Relaxed structures from a DFT study of P on B's site at the B core of the 30° Shockley partial in BP (F-43m)

They can include metastable forms and reference structures, such as a clean host or a free molecule. Learned potentials proposed many of the starting structures, and made any amorphous part.

The defect in the dipole's cell (B287P289, charge -2), relaxed in r2SCAN:
576
Lattice="17.1489 -15.7539 0.7958 16.2748 15.7539 -0.6512 0 0 12.8304" pbc="T T T"
P 10.011 7.548 -0.255
B 23.001 8.199 -0.192
B 13.818 2.942 -0.05
P 13.774 4.907 -0.101
P 19.338 4.911 -0.083
B 15.629 5.561 -0.079
B 21.175 5.575 -0.125
P 15.618 7.525 -0.085
P 21.163 7.531 -0.13
B 11.888 8.189 -0.148
B 17.472 8.179 -0.082
P 17.486 10.143 -0.055
P 11.919 10.165 -0.115
B 13.794 10.803 -0.053
B 19.336 10.799 -0.077
P 17.542 2.289 -0.019
B 19.376 2.95 -0.045
P 13.864 12.767 0.031
P 19.374 12.765 -0.025
B 15.72 13.428 0.035
P 10.29 -0.355 0.136
B 12.105 0.311 0.072
B 10.36 -2.328 0.233
B 8.581 -4.991 0.373
B 25.23 -4.848 0.392
P 8.562 -3.054 0.365
P 6.729 -5.614 0.474
B 4.943 -2.335 0.579
P 5.039 -0.346 0.707
B 3.214 0.322 0.775
P 27.11 -2.382 0.932
P 32.964 -0.337 0.948
B 31.151 0.332 0.998
P 3.379 2.301 0.956
B 5.283 2.938 1.028
P 5.315 4.917 1.093
P 27.37 -0.202 1.156
B 27.598 3.018 1.244
B 7.198 5.561 1.244
P 27.62 4.962 1.267
B 9.081 8.25 1.301
P 9.142 2.233 1.425
P 25.759 2.402 1.418
P 10.965 4.903 1.42
B 23.935 5.61 1.377
P 23.927 7.553 1.384
B 10.998 2.929 1.487
B 22.138 2.968 1.499
P 16.563 4.906 1.533
P 22.106 4.928 1.466
B 12.829 5.561 1.483
B 18.408 5.562 1.523
P 12.825 7.531 1.473
P 18.395 7.523 1.517
B 14.69 8.18 1.516
B 20.239 8.179 1.487
P 20.246 10.135 1.509
P 24.054 -0.273 1.636
B 20.395 0.333 1.627
P 14.762 2.286 1.577
P 20.313 2.297 1.558
B 16.605 2.943 1.574
P 14.714 10.147 1.552
B 16.573 10.802 1.564
P 16.626 12.768 1.63
B 18.476 13.428 1.609
P 7.625 -0.523 1.681
P 13.025 -0.338 1.701
P 18.565 -0.33 1.662
B 9.345 0.289 1.713
B 14.854 0.322 1.669
P 14.97 -13.436 1.767
B 16.826 -12.773 1.756
P 16.868 -10.809 1.81
B 18.729 -10.155 1.824
P 18.742 -8.188 1.842
B 15.033 -7.532 1.843
P 15.014 -5.571 1.829
B 16.858 -4.915 1.813
P 11.278 -2.97 1.841
P 16.809 -2.951 1.766
P 22.386 -2.927 1.822
B 13.105 -2.304 1.78
B 18.648 -2.294 1.755
B 24.208 -2.231 1.835
B 13.186 -10.143 1.861
P 13.189 -8.187 1.875
B 20.603 -7.534 1.877
P 20.589 -5.564 1.852
B 11.318 -4.932 1.881
B 22.447 -4.897 1.903
P 24.36 -8.194 2.011
B 9.5 -7.559 1.966
P 9.489 -5.613 1.968
B 7.652 -2.41 1.986
B 25.736 0.543 2.007
P 26.248 -5.487 2.061
B 5.809 -4.969 2.106
P 5.828 -3.022 2.142
B 28.176 -4.924 2.295
B 6.013 0.298 2.343
P 2.29 -0.337 2.375
B 0.465 0.329 2.428
P 28.432 -2.978 2.54
B 30.226 -2.31 2.495
P 30.276 -0.331 2.603
P 6.217 2.256 2.638
B 28.492 0.34 2.687
P 28.522 2.336 2.795
B 8.133 2.873 2.935
P 8.136 4.874 2.895
B 26.698 5.62 2.89
P 10.013 7.555 2.949
B 24.836 3.117 2.986
P 24.839 5.019 2.978
B 10.008 5.56 2.984
B 23.006 8.187 3.017
P 11.961 2.274 3.137
P 23.052 2.335 3.108
P 13.772 4.905 3.107
P 19.341 4.909 3.124
B 15.627 5.56 3.129
B 21.18 5.572 3.082
P 15.619 7.524 3.123
P 21.165 7.528 3.078
B 11.894 8.184 3.067
B 17.472 8.179 3.127
P 11.928 10.154 3.105
B 19.338 10.799 3.133
B 23.083 0.356 3.199
P 17.546 2.289 3.188
B 13.811 2.94 3.159
B 19.381 2.948 3.162
P 17.489 10.143 3.156
B 13.806 10.802 3.169
P 19.379 12.765 3.188
P 17.736 -13.44 3.345
P 10.249 -0.353 3.343
P 15.795 -0.332 3.283
P 21.295 -0.316 3.262
B 12.078 0.31 3.293
B 17.63 0.325 3.26
P 13.918 12.768 3.279
B 15.756 13.428 3.278
B 14.081 -12.762 3.398
B 19.61 -12.78 3.364
P 14.105 -10.801 3.444
P 19.657 -10.813 3.425
B 15.953 -10.149 3.424
P 15.96 -8.186 3.441
B 17.812 -7.532 3.441
P 17.795 -5.568 3.425
B 14.083 -4.917 3.432
B 19.646 -4.913 3.438
P 14.036 -2.955 3.388
P 19.596 -2.948 3.383
B 10.345 -2.321 3.445
B 15.871 -2.297 3.358
B 21.437 -2.28 3.392
B 21.532 -10.167 3.481
P 21.549 -8.189 3.495
B 12.264 -7.532 3.489
P 12.245 -5.576 3.478
P 23.426 -5.537 3.537
P 25.346 -2.86 3.512
P 10.424 -8.192 3.552
B 23.422 -7.528 3.582
B 8.57 -4.968 3.594
B 25.305 -4.849 3.622
P 8.54 -3.019 3.586
P 6.729 -5.617 3.684
B 4.945 -2.333 3.793
P 5.049 -0.35 3.924
B 25.801 0.527 3.88
B 27.307 -2.266 3.975
B 3.229 0.323 3.985
P 27.488 -0.295 4.224
P 32.971 -0.336 4.181
B 31.148 0.34 4.234
P 3.38 2.302 4.162
B 5.277 2.944 4.234
P 5.313 4.917 4.301
B 27.616 3.028 4.419
P 25.794 2.388 4.482
P 27.626 4.966 4.462
B 7.194 5.554 4.452
B 9.074 8.223 4.519
P 9.124 2.229 4.632
P 10.96 4.898 4.627
B 23.934 5.613 4.612
P 23.926 7.555 4.611
P 24.175 -0.27 4.74
B 10.988 2.923 4.694
B 22.134 2.97 4.717
P 16.562 4.905 4.74
P 22.104 4.929 4.682
B 12.827 5.555 4.693
B 18.408 5.561 4.729
P 12.825 7.523 4.683
P 18.395 7.521 4.724
B 14.69 8.175 4.727
B 20.238 8.177 4.695
P 20.245 10.133 4.719
P 14.761 2.285 4.783
P 20.31 2.297 4.773
B 16.604 2.943 4.78
P 14.717 10.14 4.763
B 16.577 10.798 4.776
B 18.486 13.427 4.828
P 13.022 -0.339 4.905
P 18.56 -0.33 4.882
B 9.287 0.287 4.925
B 14.853 0.321 4.874
B 20.383 0.332 4.855
P 16.644 12.764 4.851
P 14.974 -13.431 4.984
B 16.83 -12.771 4.968
P 16.871 -10.807 5.018
B 18.733 -10.153 5.03
P 18.747 -8.186 5.048
B 15.034 -7.53 5.048
P 15.015 -5.57 5.034
B 16.858 -4.915 5.019
P 11.273 -2.967 5.046
P 16.809 -2.952 4.972
P 22.447 -2.918 5.023
B 13.1 -2.304 4.986
B 18.649 -2.295 4.964
B 24.328 -2.223 5.039
B 13.19 -10.138 5.063
P 13.191 -8.184 5.079
B 20.611 -7.531 5.083
P 20.603 -5.559 5.058
B 11.316 -4.93 5.089
B 22.469 -4.892 5.107
P 24.357 -8.206 5.222
B 9.5 -7.557 5.177
P 9.488 -5.611 5.178
B 7.638 -2.409 5.236
P 26.24 -5.536 5.285
B 5.807 -4.971 5.316
P 5.821 -3.025 5.358
B 28.127 -4.919 5.481
P 28.181 -2.944 5.584
P 7.662 -0.52 5.569
P 2.299 -0.338 5.584
B 0.484 0.332 5.636
B 5.948 0.306 5.555
B 30.08 -2.311 5.652
P 30.171 -0.325 5.82
P 6.198 2.26 5.847
B 28.324 0.362 5.899
P 28.473 2.337 6.002
B 8.123 2.866 6.146
P 8.13 4.867 6.106
B 26.707 5.599 6.093
B 24.9 2.96 6.179
P 24.874 4.932 6.178
B 10.004 5.549 6.195
P 10.007 7.539 6.161
B 23 8.198 6.226
P 11.961 2.269 6.343
P 23.079 2.313 6.306
P 13.771 4.902 6.315
P 19.337 4.911 6.332
B 15.627 5.557 6.338
B 21.174 5.576 6.29
P 15.617 7.521 6.332
P 21.162 7.53 6.286
B 11.883 8.184 6.267
B 17.471 8.175 6.336
P 11.903 10.16 6.295
B 19.336 10.795 6.345
P 21.369 -0.319 6.448
B 23.22 0.357 6.379
P 17.541 2.289 6.394
B 13.811 2.938 6.366
B 19.374 2.951 6.368
P 17.487 10.139 6.366
B 13.781 10.803 6.361
P 13.834 12.77 6.443
P 19.376 12.761 6.404
P 15.791 -0.333 6.487
B 12.091 0.305 6.505
B 17.617 0.325 6.465
B 15.705 13.429 6.457
P 17.742 -13.438 6.554
B 14.056 -12.768 6.608
B 19.612 -12.778 6.572
P 19.657 -10.812 6.633
B 15.949 -10.151 6.63
P 15.959 -8.187 6.647
B 17.812 -7.533 6.647
P 17.797 -5.568 6.629
B 14.082 -4.921 6.637
B 19.651 -4.912 6.641
P 14.035 -2.958 6.59
P 19.607 -2.946 6.58
B 15.865 -2.298 6.56
B 21.464 -2.282 6.588
P 10.255 -0.352 6.562
P 14.096 -10.805 6.652
B 21.53 -10.166 6.689
P 21.546 -8.19 6.704
B 12.264 -7.54 6.694
P 12.246 -5.583 6.681
B 10.345 -2.325 6.657
P 10.426 -8.209 6.755
B 23.417 -7.534 6.791
P 23.417 -5.544 6.752
B 8.576 -4.988 6.815
B 25.291 -4.859 6.84
P 8.547 -3.049 6.807
P 25.296 -2.857 6.78
P 6.727 -5.615 6.895
B 4.94 -2.338 7.007
P 5.009 -0.347 7.135
B 27.217 -2.257 7.169
B 3.202 0.325 7.212
P 32.961 -0.336 7.361
B 31.147 0.333 7.41
P 3.371 2.305 7.376
B 5.268 2.951 7.443
P 27.369 -0.288 7.525
P 5.306 4.92 7.512
B 27.599 3.017 7.655
P 27.62 4.959 7.679
B 7.189 5.552 7.661
B 9.068 8.213 7.728
P 9.123 2.223 7.846
P 25.766 2.389 7.83
P 10.958 4.892 7.836
B 23.935 5.606 7.791
P 23.929 7.546 7.798
B 10.991 2.916 7.903
B 22.135 2.969 7.91
P 16.563 4.904 7.948
P 22.105 4.927 7.878
B 12.824 5.554 7.899
B 18.408 5.56 7.938
P 12.818 7.525 7.885
P 18.394 7.519 7.933
B 14.683 8.177 7.931
B 20.237 8.173 7.904
P 20.242 10.127 7.928
B 20.391 0.333 8.035
P 14.764 2.285 7.99
P 20.311 2.297 7.969
B 16.606 2.942 7.988
P 14.7 10.144 7.963
B 16.561 10.799 7.978
P 16.604 12.765 8.044
B 18.457 13.427 8.028
P 13.044 -0.341 8.107
P 18.562 -0.33 8.069
P 24.064 -0.275 8.061
B 14.865 0.321 8.081
P 14.969 -13.436 8.183
B 16.825 -12.772 8.17
P 16.868 -10.809 8.224
B 18.729 -10.155 8.237
P 15.013 -5.573 8.239
B 16.855 -4.916 8.222
P 11.286 -2.977 8.249
P 16.803 -2.953 8.169
P 22.405 -2.929 8.24
B 13.111 -2.307 8.191
B 18.638 -2.296 8.155
B 9.302 0.277 8.178
B 13.186 -10.144 8.274
P 13.189 -8.188 8.287
P 18.742 -8.188 8.255
B 15.032 -7.533 8.255
B 20.604 -7.536 8.291
P 20.59 -5.565 8.266
B 11.323 -4.94 8.295
B 22.45 -4.901 8.318
B 24.262 -2.235 8.287
P 24.351 -8.211 8.431
B 9.507 -7.577 8.378
P 9.501 -5.641 8.38
B 25.755 0.528 8.403
P 26.227 -5.55 8.496
B 5.805 -4.981 8.526
B 7.641 -2.444 8.461
P 5.813 -3.036 8.572
B 28.114 -4.928 8.681
P 28.147 -2.957 8.768
B 30.056 -2.319 8.847
P 7.635 -0.545 8.804
P 2.259 -0.338 8.795
B 0.442 0.33 8.845
B 5.921 0.309 8.757
P 30.238 -0.339 9.001
B 28.457 0.326 9.079
P 6.194 2.267 9.056
P 28.51 2.323 9.205
P 8.129 4.87 9.314
B 26.7 5.61 9.304
B 8.126 2.873 9.353
B 24.834 3.109 9.394
P 24.839 5.011 9.391
B 10.004 5.549 9.403
P 10.003 7.538 9.37
B 23.006 8.175 9.432
P 11.972 2.275 9.548
P 23.044 2.336 9.516
P 13.773 4.906 9.521
P 19.341 4.908 9.539
B 15.627 5.559 9.543
B 21.179 5.569 9.497
P 15.616 7.523 9.537
P 21.164 7.522 9.493
B 11.88 8.18 9.474
B 17.469 8.176 9.541
P 11.897 10.153 9.498
B 19.33 10.794 9.547
B 23.064 0.361 9.604
P 17.547 2.288 9.601
B 13.819 2.942 9.572
B 19.381 2.947 9.575
P 17.481 10.14 9.568
B 13.772 10.801 9.571
P 13.816 12.768 9.65
P 19.36 12.759 9.602
P 15.803 -0.333 9.695
P 21.278 -0.317 9.669
B 12.13 0.311 9.699
B 17.633 0.324 9.672
B 15.69 13.428 9.667
P 17.727 -13.44 9.762
B 14.071 -12.768 9.812
B 19.601 -12.777 9.782
P 19.649 -10.813 9.842
B 15.949 -10.152 9.838
P 17.786 -5.572 9.835
B 14.086 -4.921 9.845
B 19.632 -4.917 9.846
P 14.042 -2.959 9.799
P 19.564 -2.952 9.775
B 15.873 -2.298 9.768
B 21.387 -2.285 9.777
P 10.33 -0.36 9.764
P 14.1 -10.806 9.859
B 21.524 -10.168 9.899
P 15.956 -8.19 9.855
P 21.539 -8.193 9.913
B 12.266 -7.539 9.903
B 17.807 -7.536 9.854
P 12.251 -5.583 9.891
B 10.368 -2.341 9.862
P 10.429 -8.206 9.967
B 23.409 -7.539 9.999
P 23.401 -5.551 9.958
B 8.589 -5.03 10.006
B 25.274 -4.871 10.043
P 8.579 -3.111 9.999
P 25.25 -2.876 9.977
P 6.731 -5.633 10.099
B 4.921 -2.338 10.206
P 4.966 -0.341 10.332
B 25.777 0.515 10.29
B 27.196 -2.275 10.368
B 3.174 0.332 10.412
P 27.453 -0.311 10.629
P 32.941 -0.338 10.591
B 31.118 0.327 10.642
P 3.366 2.308 10.583
B 5.27 2.946 10.656
P 5.306 4.918 10.72
B 27.607 3.017 10.831
P 25.781 2.377 10.895
P 27.622 4.958 10.879
B 7.189 5.553 10.87
B 9.064 8.217 10.936
P 9.145 2.237 11.047
P 10.965 4.901 11.043
B 23.934 5.608 11.026
P 23.928 7.548 11.027
P 24.128 -0.271 11.14
B 11.004 2.929 11.108
B 22.131 2.97 11.13
P 22.103 4.927 11.097
B 12.829 5.56 11.106
B 18.409 5.561 11.144
P 12.822 7.529 11.094
P 18.394 7.521 11.138
B 14.687 8.178 11.137
B 20.238 8.176 11.108
P 20.243 10.131 11.13
P 14.767 2.286 11.198
P 20.307 2.297 11.187
B 16.608 2.943 11.195
P 16.564 4.906 11.154
P 14.707 10.144 11.168
B 16.567 10.798 11.182
P 16.615 12.764 11.245
B 18.463 13.427 11.23
P 7.662 -0.548 11.293
P 13.048 -0.341 11.319
P 18.555 -0.33 11.297
B 9.381 0.29 11.34
B 14.869 0.322 11.289
B 20.376 0.333 11.268
P 14.96 -13.44 11.396
B 16.819 -12.776 11.384
P 16.863 -10.812 11.434
B 18.724 -10.157 11.447
B 16.855 -4.917 11.434
P 16.804 -2.953 11.385
P 22.327 -2.931 11.397
B 13.116 -2.307 11.4
B 18.639 -2.296 11.373
B 24.126 -2.234 11.39
B 13.186 -10.144 11.479
P 13.189 -8.189 11.496
P 18.737 -8.191 11.464
B 15.032 -7.533 11.464
B 20.597 -7.538 11.499
P 15.013 -5.573 11.45
P 20.577 -5.569 11.47
B 11.325 -4.942 11.504
B 22.426 -4.903 11.514
P 11.293 -2.979 11.462
P 24.347 -8.21 11.64
B 9.507 -7.576 11.592
P 9.502 -5.64 11.593
B 7.661 -2.449 11.6
P 26.211 -5.543 11.7
B 5.808 -4.975 11.725
P 5.82 -3.027 11.762
B 28.108 -4.952 11.896
P 28.172 -2.994 11.928
B 5.999 0.291 11.92
P 2.272 -0.339 12.002
B 0.463 0.33 12.049
B 30.052 -2.317 12.079
P 30.154 -0.333 12.241
B 28.307 0.345 12.31
P 6.219 2.253 12.255
P 28.464 2.333 12.417
P 8.136 4.872 12.519
B 26.706 5.597 12.512
B 8.138 2.869 12.56
B 24.894 2.959 12.594
P 24.871 4.932 12.594
B 10.009 5.556 12.61
P 23.072 2.314 12.72
B 23.206 0.361 12.791
P 11.969 2.277 12.758
P 15.793 -0.333 12.909
P 21.356 -0.32 12.863
B 17.618 0.324 12.886
P 17.735 -13.44 12.969
B 14.05 -12.775 13.023
B 19.605 -12.777 12.992
B 15.945 -10.155 13.047
P 17.79 -5.57 13.046
P 14.039 -2.958 13.012
P 19.585 -2.946 12.997
P 24.995 -2.857 13.02
B 15.871 -2.298 12.981
B 21.423 -2.284 12.999
P 14.092 -10.809 13.068
P 19.652 -10.813 13.05
B 21.525 -10.169 13.107
P 15.955 -8.19 13.064
P 21.537 -8.194 13.119
B 12.264 -7.541 13.113
B 17.808 -7.535 13.064
P 12.248 -5.584 13.102
B 14.084 -4.921 13.056
B 19.641 -4.913 13.058
P 10.426 -8.21 13.178
B 23.404 -7.536 13.204
P 23.387 -5.55 13.159
